Relaxed structures from a DFT study of the etch step *Sn + *OH + HCl(g) + H2O(g) → *Sn-Cl + H2O(g) + H2O(g) (HCl turning OH into H2O, with H2O as the proton's relay) on hydroxylated rutile SnO2(110), with 4.7 terminal OH and 4.7 bridging OH per nm²

They can include metastable forms, forms that only their symmetry keeps from distorting, and reference structures, such as a clean host or a free molecule. Many lattices were held, and may come from another functional. Learned potentials proposed many of the starting structures, and made any amorphous part.

A slab (1 Cl, 27 H, 109 O and 48 Sn atoms), relaxed in r2SCAN+rVV10 with the first 90 atoms held:
185
Lattice="11.7086 0 0 4.0184 10.9974 0 0 0 30" pbc="T T F"
H 0.828 0.143 6.003
H 3.453 1.976 6.006
H 6.062 3.806 6
H 8.692 5.643 6.003
H 11.317 7.475 6.007
H 13.927 9.304 6.001
O 2.922 1.295 6.444
O 5.537 3.125 6.444
O 8.164 4.962 6.444
O 10.786 6.794 6.445
O 13.402 8.622 6.445
O 4.319 10.459 6.444
H 6.565 1.755 6.693
H 9.187 3.588 6.692
H 11.807 5.422 6.694
H 2.718 7.256 6.695
H 5.341 9.089 6.694
H 7.963 10.921 6.693
O 7.095 1.01 7.107
O 9.716 2.843 7.107
O 12.337 4.676 7.109
O 3.249 6.51 7.108
O 5.871 8.343 7.108
O 8.492 10.176 7.108
O 9.669 0.12 8.24
O 12.29 1.953 8.241
O 3.202 3.786 8.242
O 5.824 5.619 8.24
O 8.445 7.452 8.241
O 11.066 9.284 8.242
Sn 2.659 1.777 8.392
Sn 5.279 3.61 8.392
Sn 7.901 5.443 8.391
Sn 10.522 7.275 8.392
Sn 13.143 9.109 8.392
Sn 4.056 10.942 8.392
Sn 8.5 1.793 8.464
Sn 11.122 3.626 8.466
Sn 2.034 5.459 8.466
Sn 4.655 7.292 8.465
Sn 7.277 9.125 8.466
Sn 9.898 10.958 8.466
O 4.719 1.633 8.638
O 7.339 3.466 8.635
O 9.961 5.299 8.638
O 12.582 7.132 8.639
O 3.494 8.965 8.635
O 6.116 10.798 8.637
O 7.262 0.776 9.745
O 9.883 2.609 9.745
O 12.504 4.442 9.746
O 3.417 6.274 9.745
O 6.038 8.107 9.745
O 8.659 9.94 9.746
O 11.658 0.071 10.449
O 2.571 1.904 10.45
O 5.192 3.738 10.449
O 7.813 5.571 10.449
O 10.434 7.403 10.45
O 13.055 9.236 10.45
Sn 1.314 0.911 11.747
O 5.114 1.058 11.712
Sn 3.936 2.744 11.747
O 7.735 2.891 11.712
Sn 6.556 4.577 11.747
O 10.356 4.724 11.713
Sn 9.178 6.41 11.747
O 12.977 6.557 11.713
Sn 11.799 8.243 11.747
O 3.89 8.39 11.713
Sn 14.42 10.076 11.748
O 6.511 10.223 11.714
Sn 7.173 0.905 11.802
Sn 9.794 2.737 11.802
Sn 12.415 4.57 11.802
Sn 3.328 6.403 11.802
Sn 5.949 8.236 11.802
Sn 8.57 10.069 11.803
O 9.226 0.759 11.857
O 11.847 2.592 11.857
O 2.76 4.425 11.857
O 5.381 6.258 11.858
O 8.002 8.091 11.858
O 10.623 9.924 11.857
O 2.657 1.782 13.054
O 5.278 3.615 13.054
O 7.899 5.448 13.054
O 10.52 7.281 13.055
O 13.141 9.114 13.055
O 4.054 10.947 13.054
O 7.125 0.971 13.857
O 9.745 2.801 13.855
O 12.366 4.636 13.852
O 3.279 6.471 13.852
O 5.905 8.306 13.854
O 8.526 10.136 13.857
Sn 11.7 0.014 15.103
O 9.644 0.159 15.056
Sn 2.612 1.848 15.105
O 12.265 1.995 15.057
Sn 5.235 3.679 15.112
O 3.182 3.825 15.057
Sn 7.851 5.513 15.11
O 5.799 5.657 15.053
Sn 10.473 7.344 15.104
O 8.419 7.494 15.061
Sn 13.096 9.177 15.105
O 11.041 9.324 15.056
Sn 5.85 0.007 15.171
O 4.672 1.694 15.204
Sn 8.468 1.839 15.169
O 7.291 3.525 15.202
Sn 11.085 3.674 15.167
O 9.908 5.359 15.188
Sn 13.711 5.505 15.164
O 12.533 7.191 15.194
Sn 4.625 7.34 15.162
O 3.446 9.024 15.195
Sn 7.248 9.179 15.171
O 6.069 10.86 15.187
O 7.203 0.858 16.481
O 9.814 2.694 16.474
O 12.452 4.511 16.458
O 3.374 6.339 16.463
O 5.992 8.178 16.461
O 8.605 10.037 16.485
O 11.632 0.126 17.159
O 2.549 1.951 17.169
O 5.165 3.783 17.183
O 7.766 5.616 17.178
O 10.384 7.458 17.162
O 13.008 9.299 17.165
O 10.303 4.776 18.258
O 12.937 6.612 18.269
O 3.845 8.436 18.277
O 6.467 10.279 18.269
O 5.108 1.129 18.425
O 7.668 2.922 18.405
Sn 11.772 8.268 18.441
Sn 14.406 10.107 18.437
Sn 7.159 0.933 18.547
Sn 1.287 0.953 18.452
Sn 3.9 2.791 18.46
Sn 9.753 2.8 18.544
Sn 6.527 4.618 18.481
Sn 12.358 4.639 18.519
Sn 9.147 6.449 18.457
Sn 3.288 6.455 18.528
Sn 5.906 8.304 18.52
O 9.245 0.79 18.613
Sn 8.526 10.136 18.558
O 11.833 2.626 18.661
O 2.712 4.457 18.652
O 5.368 6.307 18.666
O 7.981 8.124 18.679
O 10.593 9.928 18.662
O 2.689 1.727 19.823
O 5.182 3.723 19.798
O 7.935 5.41 19.831
O 10.561 7.226 19.812
O 13.166 9.083 19.814
O 4.089 10.897 19.811
H 3.213 0.95 20.21
H 11.095 6.47 20.221
H 13.696 8.336 20.232
H 4.624 10.151 20.226
H 8.478 4.679 20.259
O 9.589 3.35 20.484
O 12.082 5.121 20.473
O 3.014 6.955 20.476
O 5.651 8.806 20.475
O 8.159 10.575 20.511
O 7.244 1.006 20.577
H 5.342 3.246 20.67
H 7.493 0.136 20.913
H 11.499 4.459 20.881
H 2.485 6.277 20.924
H 5.141 8.123 20.936
H 7.552 9.902 20.864
H 9.131 2.704 21.042
H 6.141 1.612 21.415
O 5.513 2.25 21.909
H 4.744 1.732 22.174
H 6.769 2.887 22.941
Cl 7.912 3.334 23.405

A slab (1 Cl, 27 H, 109 O and 48 Sn atoms), relaxed in r2SCAN+rVV10 with the first 90 atoms held:
185
Lattice="11.7086 0 0 4.0184 10.9974 0 0 0 30" pbc="T T F"
H 0.828 0.143 6.003
H 3.453 1.976 6.006
H 6.062 3.806 6
H 8.692 5.643 6.003
H 11.317 7.475 6.007
H 13.927 9.304 6.001
O 2.922 1.295 6.444
O 5.537 3.125 6.444
O 8.164 4.962 6.444
O 10.786 6.794 6.445
O 13.402 8.622 6.445
O 4.319 10.459 6.444
H 6.565 1.755 6.693
H 9.187 3.588 6.692
H 11.807 5.422 6.694
H 2.718 7.256 6.695
H 5.341 9.089 6.694
H 7.963 10.921 6.693
O 7.095 1.01 7.107
O 9.716 2.843 7.107
O 12.337 4.676 7.109
O 3.249 6.51 7.108
O 5.871 8.343 7.108
O 8.492 10.176 7.108
O 9.669 0.12 8.24
O 12.29 1.953 8.241
O 3.202 3.786 8.242
O 5.824 5.619 8.24
O 8.445 7.452 8.241
O 11.066 9.284 8.242
Sn 2.659 1.777 8.392
Sn 5.279 3.61 8.392
Sn 7.901 5.443 8.391
Sn 10.522 7.275 8.392
Sn 13.143 9.109 8.392
Sn 4.056 10.942 8.392
Sn 8.5 1.793 8.464
Sn 11.122 3.626 8.466
Sn 2.034 5.459 8.466
Sn 4.655 7.292 8.465
Sn 7.277 9.125 8.466
Sn 9.898 10.958 8.466
O 4.719 1.633 8.638
O 7.339 3.466 8.635
O 9.961 5.299 8.638
O 12.582 7.132 8.639
O 3.494 8.965 8.635
O 6.116 10.798 8.637
O 7.262 0.776 9.745
O 9.883 2.609 9.745
O 12.504 4.442 9.746
O 3.417 6.274 9.745
O 6.038 8.107 9.745
O 8.659 9.94 9.746
O 11.658 0.071 10.449
O 2.571 1.904 10.45
O 5.192 3.738 10.449
O 7.813 5.571 10.449
O 10.434 7.403 10.45
O 13.055 9.236 10.45
Sn 1.314 0.911 11.747
O 5.114 1.058 11.712
Sn 3.936 2.744 11.747
O 7.735 2.891 11.712
Sn 6.556 4.577 11.747
O 10.356 4.724 11.713
Sn 9.178 6.41 11.747
O 12.977 6.557 11.713
Sn 11.799 8.243 11.747
O 3.89 8.39 11.713
Sn 14.42 10.076 11.748
O 6.511 10.223 11.714
Sn 7.173 0.905 11.802
Sn 9.794 2.737 11.802
Sn 12.415 4.57 11.802
Sn 3.328 6.403 11.802
Sn 5.949 8.236 11.802
Sn 8.57 10.069 11.803
O 9.226 0.759 11.857
O 11.847 2.592 11.857
O 2.76 4.425 11.857
O 5.381 6.258 11.858
O 8.002 8.091 11.858
O 10.623 9.924 11.857
O 2.657 1.782 13.054
O 5.278 3.615 13.054
O 7.899 5.448 13.054
O 10.52 7.281 13.055
O 13.141 9.114 13.055
O 4.054 10.947 13.054
O 8.52 10.138 13.849
O 7.128 0.977 13.85
O 9.753 2.806 13.859
O 12.364 4.633 13.856
O 3.28 6.472 13.854
O 5.898 8.303 13.853
O 9.645 0.161 15.049
O 11.042 9.328 15.049
Sn 5.851 0.01 15.149
Sn 11.697 0.014 15.11
Sn 2.61 1.849 15.109
O 12.263 1.993 15.069
Sn 5.236 3.679 15.112
O 3.185 3.824 15.061
Sn 7.852 5.513 15.108
O 5.8 5.658 15.056
Sn 10.474 7.345 15.103
O 8.418 7.494 15.056
Sn 13.098 9.179 15.107
O 4.672 1.693 15.201
Sn 8.476 1.843 15.161
O 7.292 3.524 15.202
Sn 11.084 3.674 15.187
O 9.909 5.36 15.188
Sn 13.711 5.505 15.162
O 12.534 7.194 15.199
Sn 4.624 7.34 15.169
O 3.447 9.025 15.198
Sn 7.241 9.173 15.158
O 6.066 10.86 15.199
O 7.208 0.862 16.459
O 9.807 2.678 16.496
O 12.468 4.5 16.461
O 3.377 6.335 16.464
O 5.99 8.19 16.467
O 8.602 10.033 16.453
O 11.612 0.135 17.175
O 2.548 1.952 17.178
O 5.176 3.783 17.185
O 7.77 5.608 17.17
O 10.383 7.472 17.156
O 13.011 9.323 17.166
O 10.313 4.782 18.198
O 12.943 6.611 18.248
O 3.844 8.444 18.28
O 6.481 10.289 18.311
O 5.096 1.123 18.366
Sn 11.783 8.267 18.436
Sn 7.146 0.926 18.506
Sn 1.284 0.957 18.458
Sn 3.91 2.797 18.464
O 7.655 2.9 18.471
Sn 6.533 4.632 18.483
Sn 12.359 4.643 18.522
Sn 9.157 6.445 18.451
Sn 3.288 6.46 18.528
Sn 5.902 8.308 18.533
Sn 8.529 10.12 18.5
Sn 14.397 10.113 18.47
Sn 9.753 2.811 18.58
O 10.602 9.936 18.603
O 9.201 0.795 18.718
O 11.834 2.625 18.674
O 2.719 4.456 18.66
O 5.366 6.313 18.661
O 7.982 8.125 18.665
O 2.697 1.742 19.832
O 5.213 3.719 19.797
O 7.95 5.413 19.815
O 10.565 7.236 19.799
O 13.172 9.057 19.808
O 4.097 10.9 19.819
H 8.534 4.675 20.231
H 11.105 6.483 20.214
H 13.702 8.31 20.228
H 4.631 10.153 20.238
H 3.216 1.01 20.255
O 9.624 3.517 20.449
O 12.08 5.15 20.461
O 3.011 6.946 20.476
O 5.644 8.797 20.483
O 8.399 10.566 20.491
O 6.838 0.736 20.616
H 6.03 0.167 20.734
H 5.52 3.406 20.706
H 11.456 4.514 20.858
H 2.471 6.273 20.918
H 5.123 8.116 20.934
H 7.959 9.858 20.982
H 6.652 1.541 21.195
H 9.367 2.987 21.26
O 6.13 2.811 22.028
H 7.093 2.885 22.474
H 5.525 2.624 22.755
Cl 8.727 2.611 23.077

A slab (1 Cl, 27 H, 109 O and 48 Sn atoms), relaxed in r2SCAN+rVV10 with the first 90 atoms held:
185
Lattice="11.7086 0 0 4.0184 10.9974 0 0 0 30" pbc="T T F"
H 0.828 0.143 6.003
H 3.453 1.976 6.006
H 6.062 3.806 6
H 8.692 5.643 6.003
H 11.317 7.475 6.007
H 13.927 9.304 6.001
O 2.922 1.295 6.444
O 5.537 3.125 6.444
O 8.164 4.962 6.444
O 10.786 6.794 6.445
O 13.402 8.622 6.445
O 4.319 10.459 6.444
H 6.565 1.755 6.693
H 9.187 3.588 6.692
H 11.807 5.422 6.694
H 2.718 7.256 6.695
H 5.341 9.089 6.694
H 7.963 10.921 6.693
O 7.095 1.01 7.107
O 9.716 2.843 7.107
O 12.337 4.676 7.109
O 3.249 6.51 7.108
O 5.871 8.343 7.108
O 8.492 10.176 7.108
O 9.669 0.12 8.24
O 12.29 1.953 8.241
O 3.202 3.786 8.242
O 5.824 5.619 8.24
O 8.445 7.452 8.241
O 11.066 9.284 8.242
Sn 2.659 1.777 8.392
Sn 5.279 3.61 8.392
Sn 7.901 5.443 8.391
Sn 10.522 7.275 8.392
Sn 13.143 9.109 8.392
Sn 4.056 10.942 8.392
Sn 8.5 1.793 8.464
Sn 11.122 3.626 8.466
Sn 2.034 5.459 8.466
Sn 4.655 7.292 8.465
Sn 7.277 9.125 8.466
Sn 9.898 10.958 8.466
O 4.719 1.633 8.638
O 7.339 3.466 8.635
O 9.961 5.299 8.638
O 12.582 7.132 8.639
O 3.494 8.965 8.635
O 6.116 10.798 8.637
O 7.262 0.776 9.745
O 9.883 2.609 9.745
O 12.504 4.442 9.746
O 3.417 6.274 9.745
O 6.038 8.107 9.745
O 8.659 9.94 9.746
O 11.658 0.071 10.449
O 2.571 1.904 10.45
O 5.192 3.738 10.449
O 7.813 5.571 10.449
O 10.434 7.403 10.45
O 13.055 9.236 10.45
Sn 1.314 0.911 11.747
O 5.114 1.058 11.712
Sn 3.936 2.744 11.747
O 7.735 2.891 11.712
Sn 6.556 4.577 11.747
O 10.356 4.724 11.713
Sn 9.178 6.41 11.747
O 12.977 6.557 11.713
Sn 11.799 8.243 11.747
O 3.89 8.39 11.713
Sn 14.42 10.076 11.748
O 6.511 10.223 11.714
Sn 7.173 0.905 11.802
Sn 9.794 2.737 11.802
Sn 12.415 4.57 11.802
Sn 3.328 6.403 11.802
Sn 5.949 8.236 11.802
Sn 8.57 10.069 11.803
O 9.226 0.759 11.857
O 11.847 2.592 11.857
O 2.76 4.425 11.857
O 5.381 6.258 11.858
O 8.002 8.091 11.858
O 10.623 9.924 11.857
O 2.657 1.782 13.054
O 5.278 3.615 13.054
O 7.899 5.448 13.054
O 10.52 7.281 13.055
O 13.141 9.114 13.055
O 4.054 10.947 13.054
O 8.522 10.133 13.85
O 7.132 0.973 13.85
O 9.753 2.804 13.858
O 12.367 4.627 13.856
O 3.284 6.465 13.852
O 5.903 8.298 13.854
Sn 5.851 0.008 15.149
Sn 11.699 0.009 15.108
O 9.645 0.159 15.054
Sn 2.615 1.843 15.104
O 12.267 1.99 15.071
Sn 5.236 3.677 15.108
O 3.183 3.822 15.068
Sn 7.857 5.51 15.109
O 5.803 5.654 15.069
Sn 10.476 7.341 15.107
O 8.422 7.49 15.062
Sn 13.098 9.175 15.107
O 11.042 9.324 15.059
O 4.675 1.692 15.186
Sn 8.477 1.842 15.162
O 7.293 3.523 15.2
Sn 11.088 3.668 15.183
O 9.914 5.356 15.193
Sn 13.709 5.504 15.161
O 12.533 7.191 15.19
Sn 4.625 7.337 15.171
O 3.448 9.021 15.188
Sn 7.245 9.17 15.164
O 6.068 10.855 15.194
O 7.202 0.873 16.459
O 9.807 2.691 16.493
O 12.447 4.522 16.467
O 3.362 6.341 16.46
O 5.994 8.181 16.469
O 8.608 10.032 16.456
O 11.616 0.114 17.167
O 2.567 1.935 17.165
O 5.181 3.765 17.182
O 7.794 5.599 17.173
O 10.395 7.443 17.169
O 13.018 9.289 17.163
O 5.102 1.121 18.343
O 10.292 4.753 18.343
O 12.932 6.591 18.274
O 3.851 8.438 18.278
O 6.487 10.27 18.305
Sn 1.3 0.934 18.438
Sn 11.782 8.262 18.446
Sn 7.148 0.938 18.508
Sn 3.911 2.781 18.459
O 7.695 2.928 18.489
Sn 6.53 4.629 18.46
Sn 12.373 4.619 18.534
Sn 9.157 6.442 18.47
Sn 3.278 6.464 18.525
Sn 5.912 8.286 18.539
Sn 8.538 10.124 18.51
Sn 14.399 10.097 18.466
O 11.87 2.612 18.587
Sn 9.779 2.77 18.579
O 5.339 6.29 18.626
O 10.61 9.937 18.625
O 9.194 0.763 18.65
O 2.744 4.448 18.661
O 7.998 8.135 18.654
O 2.699 1.731 19.817
O 5.256 3.656 19.834
O 7.809 5.571 19.779
O 10.566 7.222 19.823
O 13.171 9.045 19.801
O 4.096 10.91 19.805
H 3.225 1.001 20.247
H 11.097 6.472 20.236
H 13.695 8.316 20.25
H 4.614 10.175 20.251
H 5.751 3.072 20.441
O 12.114 5.083 20.486
O 3.028 6.937 20.479
O 5.645 8.762 20.486
O 8.378 10.622 20.484
O 6.779 1.079 20.579
O 9.865 2.967 20.574
H 7.895 5.101 20.678
H 6.041 0.466 20.805
H 11.564 4.388 20.887
H 2.504 6.256 20.928
H 5.081 8.099 20.914
H 9.838 2.09 21.035
H 7.945 9.923 20.996
H 7.639 0.875 21.266
H 8.559 3.48 21.383
O 7.744 3.973 21.7
Cl 8.967 0.601 22.238
H 7.804 4.021 22.659

A slab (1 Cl, 27 H, 109 O and 48 Sn atoms), relaxed in r2SCAN+rVV10 with the first 90 atoms held:
185
Lattice="11.7086 0 0 4.0184 10.9974 0 0 0 30" pbc="T T F"
H 0.828 0.143 6.003
H 3.453 1.976 6.006
H 6.062 3.806 6
H 8.692 5.643 6.003
H 11.317 7.475 6.007
H 13.927 9.304 6.001
O 2.922 1.295 6.444
O 5.537 3.125 6.444
O 8.164 4.962 6.444
O 10.786 6.794 6.445
O 13.402 8.622 6.445
O 4.319 10.459 6.444
H 6.565 1.755 6.693
H 9.187 3.588 6.692
H 11.807 5.422 6.694
H 2.718 7.256 6.695
H 5.341 9.089 6.694
H 7.963 10.921 6.693
O 7.095 1.01 7.107
O 9.716 2.843 7.107
O 12.337 4.676 7.109
O 3.249 6.51 7.108
O 5.871 8.343 7.108
O 8.492 10.176 7.108
O 9.669 0.12 8.24
O 12.29 1.953 8.241
O 3.202 3.786 8.242
O 5.824 5.619 8.24
O 8.445 7.452 8.241
O 11.066 9.284 8.242
Sn 2.659 1.777 8.392
Sn 5.279 3.61 8.392
Sn 7.901 5.443 8.391
Sn 10.522 7.275 8.392
Sn 13.143 9.109 8.392
Sn 4.056 10.942 8.392
Sn 8.5 1.793 8.464
Sn 11.122 3.626 8.466
Sn 2.034 5.459 8.466
Sn 4.655 7.292 8.465
Sn 7.277 9.125 8.466
Sn 9.898 10.958 8.466
O 4.719 1.633 8.638
O 7.339 3.466 8.635
O 9.961 5.299 8.638
O 12.582 7.132 8.639
O 3.494 8.965 8.635
O 6.116 10.798 8.637
O 7.262 0.776 9.745
O 9.883 2.609 9.745
O 12.504 4.442 9.746
O 3.417 6.274 9.745
O 6.038 8.107 9.745
O 8.659 9.94 9.746
O 11.658 0.071 10.449
O 2.571 1.904 10.45
O 5.192 3.738 10.449
O 7.813 5.571 10.449
O 10.434 7.403 10.45
O 13.055 9.236 10.45
Sn 1.314 0.911 11.747
O 5.114 1.058 11.712
Sn 3.936 2.744 11.747
O 7.735 2.891 11.712
Sn 6.556 4.577 11.747
O 10.356 4.724 11.713
Sn 9.178 6.41 11.747
O 12.977 6.557 11.713
Sn 11.799 8.243 11.747
O 3.89 8.39 11.713
Sn 14.42 10.076 11.748
O 6.511 10.223 11.714
Sn 7.173 0.905 11.802
Sn 9.794 2.737 11.802
Sn 12.415 4.57 11.802
Sn 3.328 6.403 11.802
Sn 5.949 8.236 11.802
Sn 8.57 10.069 11.803
O 9.226 0.759 11.857
O 11.847 2.592 11.857
O 2.76 4.425 11.857
O 5.381 6.258 11.858
O 8.002 8.091 11.858
O 10.623 9.924 11.857
O 2.657 1.782 13.054
O 5.278 3.615 13.054
O 7.899 5.448 13.054
O 10.52 7.281 13.055
O 13.141 9.114 13.055
O 4.054 10.947 13.054
O 3.284 6.465 13.849
O 7.134 0.962 13.861
O 9.749 2.791 13.856
O 12.37 4.626 13.85
O 5.91 8.3 13.853
O 8.534 10.131 13.858
Sn 11.703 0.008 15.097
O 9.645 0.156 15.066
Sn 2.619 1.841 15.099
O 12.27 1.991 15.071
Sn 5.239 3.675 15.111
O 3.184 3.823 15.07
Sn 7.855 5.507 15.114
O 5.803 5.652 15.065
Sn 10.476 7.338 15.108
O 8.423 7.489 15.076
Sn 13.097 9.171 15.102
O 11.041 9.32 15.071
Sn 5.856 0.008 15.178
O 4.679 1.692 15.187
Sn 8.47 1.834 15.177
O 7.295 3.521 15.194
Sn 11.086 3.667 15.165
O 9.911 5.354 15.186
Sn 13.71 5.502 15.159
O 12.533 7.187 15.18
Sn 4.628 7.336 15.161
O 3.447 9.019 15.184
Sn 7.253 9.177 15.171
O 6.071 10.855 15.177
O 7.194 0.879 16.499
O 9.804 2.714 16.481
O 12.43 4.533 16.457
O 3.364 6.344 16.453
O 5.998 8.173 16.459
O 8.6 10.05 16.484
O 11.64 0.101 17.147
O 2.587 1.919 17.156
O 5.196 3.749 17.185
O 7.79 5.577 17.185
O 10.401 7.418 17.174
O 13.013 9.268 17.157
O 12.933 6.596 18.284
O 3.86 8.424 18.273
O 6.472 10.263 18.276
Sn 1.298 0.934 18.421
O 10.289 4.749 18.393
Sn 14.412 10.08 18.422
O 9.251 0.762 18.549
O 5.132 1.124 18.461
Sn 3.907 2.782 18.458
O 7.708 2.919 18.51
Sn 6.529 4.602 18.493
Sn 12.372 4.624 18.519
Sn 3.288 6.447 18.516
Sn 9.144 6.442 18.468
Sn 5.92 8.28 18.519
Sn 11.776 8.259 18.452
Sn 7.179 0.913 18.578
O 11.869 2.616 18.565
Sn 9.785 2.766 18.556
O 2.725 4.447 18.613
O 5.351 6.287 18.625
O 10.59 9.915 18.622
Sn 8.528 10.139 18.56
O 7.999 8.137 18.657
O 2.666 1.735 19.802
O 5.183 3.695 19.805
O 7.815 5.559 19.795
O 10.561 7.214 19.832
O 13.193 9.047 19.796
O 4.084 10.901 19.796
H 3.176 0.968 20.212
H 11.09 6.466 20.238
H 13.724 8.298 20.21
H 4.616 10.162 20.218
O 12.164 5.071 20.49
O 3.027 6.927 20.472
O 5.663 8.776 20.475
O 8.152 10.606 20.515
O 9.9 2.851 20.585
H 5.246 3.203 20.682
H 8.029 5.159 20.713
H 9.669 1.971 20.919
H 11.707 4.335 20.925
H 2.474 6.254 20.898
H 5.13 8.101 20.921
H 7.558 9.938 20.893
Cl 7.398 0.799 20.985
H 8.965 3.739 21.517
H 4.807 1.337 21.626
O 4.915 2.244 21.967
O 8.312 4.364 21.965
H 5.789 2.204 22.377
H 8.798 4.842 22.644

A slab (1 Cl, 27 H, 109 O and 48 Sn atoms), relaxed in r2SCAN+rVV10 with the first 90 atoms held:
185
Lattice="11.7086 0 0 4.0184 10.9974 0 0 0 30" pbc="T T F"
H 0.828 0.143 6.003
H 3.453 1.976 6.006
H 6.062 3.806 6
H 8.692 5.643 6.003
H 11.317 7.475 6.007
H 13.927 9.304 6.001
O 2.922 1.295 6.444
O 5.537 3.125 6.444
O 8.164 4.962 6.444
O 10.786 6.794 6.445
O 13.402 8.622 6.445
O 4.319 10.459 6.444
H 6.565 1.755 6.693
H 9.187 3.588 6.692
H 11.807 5.422 6.694
H 2.718 7.256 6.695
H 5.341 9.089 6.694
H 7.963 10.921 6.693
O 7.095 1.01 7.107
O 9.716 2.843 7.107
O 12.337 4.676 7.109
O 3.249 6.51 7.108
O 5.871 8.343 7.108
O 8.492 10.176 7.108
O 9.669 0.12 8.24
O 12.29 1.953 8.241
O 3.202 3.786 8.242
O 5.824 5.619 8.24
O 8.445 7.452 8.241
O 11.066 9.284 8.242
Sn 2.659 1.777 8.392
Sn 5.279 3.61 8.392
Sn 7.901 5.443 8.391
Sn 10.522 7.275 8.392
Sn 13.143 9.109 8.392
Sn 4.056 10.942 8.392
Sn 8.5 1.793 8.464
Sn 11.122 3.626 8.466
Sn 2.034 5.459 8.466
Sn 4.655 7.292 8.465
Sn 7.277 9.125 8.466
Sn 9.898 10.958 8.466
O 4.719 1.633 8.638
O 7.339 3.466 8.635
O 9.961 5.299 8.638
O 12.582 7.132 8.639
O 3.494 8.965 8.635
O 6.116 10.798 8.637
O 7.262 0.776 9.745
O 9.883 2.609 9.745
O 12.504 4.442 9.746
O 3.417 6.274 9.745
O 6.038 8.107 9.745
O 8.659 9.94 9.746
O 11.658 0.071 10.449
O 2.571 1.904 10.45
O 5.192 3.738 10.449
O 7.813 5.571 10.449
O 10.434 7.403 10.45
O 13.055 9.236 10.45
Sn 1.314 0.911 11.747
O 5.114 1.058 11.712
Sn 3.936 2.744 11.747
O 7.735 2.891 11.712
Sn 6.556 4.577 11.747
O 10.356 4.724 11.713
Sn 9.178 6.41 11.747
O 12.977 6.557 11.713
Sn 11.799 8.243 11.747
O 3.89 8.39 11.713
Sn 14.42 10.076 11.748
O 6.511 10.223 11.714
Sn 7.173 0.905 11.802
Sn 9.794 2.737 11.802
Sn 12.415 4.57 11.802
Sn 3.328 6.403 11.802
Sn 5.949 8.236 11.802
Sn 8.57 10.069 11.803
O 9.226 0.759 11.857
O 11.847 2.592 11.857
O 2.76 4.425 11.857
O 5.381 6.258 11.858
O 8.002 8.091 11.858
O 10.623 9.924 11.857
O 2.657 1.782 13.054
O 5.278 3.615 13.054
O 7.899 5.448 13.054
O 10.52 7.281 13.055
O 13.141 9.114 13.055
O 4.054 10.947 13.054
O 7.117 0.981 13.854
O 9.74 2.813 13.851
O 12.364 4.648 13.853
O 3.277 6.479 13.858
O 5.892 8.309 13.855
O 8.517 10.147 13.852
O 9.637 0.168 15.044
O 12.262 2.002 15.047
O 3.172 3.831 15.048
O 5.793 5.667 15.045
O 8.419 7.499 15.048
O 11.037 9.332 15.046
Sn 11.691 0.022 15.105
Sn 2.606 1.854 15.105
Sn 5.226 3.69 15.105
Sn 7.846 5.522 15.106
Sn 10.47 7.354 15.108
Sn 13.089 9.186 15.109
Sn 5.843 0.016 15.166
O 4.664 1.702 15.206
Sn 8.461 1.848 15.164
O 7.285 3.534 15.201
Sn 11.085 3.682 15.158
O 9.908 5.367 15.205
Sn 13.71 5.516 15.166
O 12.528 7.199 15.208
Sn 4.615 7.347 15.179
O 3.439 9.032 15.197
Sn 7.239 9.179 15.16
O 6.061 10.867 15.204
O 7.21 0.852 16.471
O 9.831 2.685 16.459
O 12.454 4.516 16.462
O 3.357 6.342 16.486
O 5.998 8.175 16.464
O 8.611 10.01 16.462
O 11.59 0.159 17.162
O 2.516 1.991 17.175
O 5.136 3.828 17.164
O 7.755 5.649 17.167
O 10.385 7.488 17.177
O 12.994 9.317 17.171
O 3.841 8.467 18.215
O 5.057 1.124 18.27
O 7.687 2.962 18.286
O 10.301 4.795 18.272
O 12.912 6.613 18.321
O 6.457 10.296 18.252
Sn 1.273 0.959 18.441
Sn 3.907 2.803 18.444
Sn 9.135 6.469 18.447
Sn 7.118 0.984 18.537
Sn 9.74 2.809 18.513
Sn 6.518 4.636 18.464
Sn 12.356 4.645 18.514
Sn 5.887 8.318 18.525
Sn 11.766 8.304 18.467
Sn 8.514 10.146 18.52
Sn 14.386 10.125 18.46
Sn 3.274 6.489 18.564
O 9.198 0.808 18.688
O 11.819 2.63 18.661
O 2.718 4.466 18.729
O 5.355 6.309 18.684
O 7.97 8.143 18.681
O 10.586 9.972 18.697
O 2.695 1.741 19.843
O 5.305 3.568 19.797
O 7.928 5.426 19.813
O 10.53 7.262 19.827
O 13.166 9.087 19.818
O 4.091 10.912 19.812
H 3.244 0.955 20.212
H 5.833 2.834 20.242
H 8.455 4.689 20.241
H 4.629 10.16 20.224
H 11.036 6.553 20.293
H 13.699 8.347 20.268
O 3.017 7.104 20.447
O 6.859 1.479 20.482
O 9.541 3.344 20.469
O 11.989 4.897 20.521
O 5.649 8.848 20.467
O 8.202 10.662 20.465
H 11.203 4.347 20.726
H 5.152 8.168 20.949
H 7.658 9.987 20.903
H 6.36 0.794 20.951
H 9.096 2.661 20.991
H 2.302 2.889 21.233
H 3.289 6.485 21.174
H 13.048 4.167 21.372
O 2.012 3.576 21.872
H 2.9 4.226 22.159
Cl 4.131 5.241 22.526
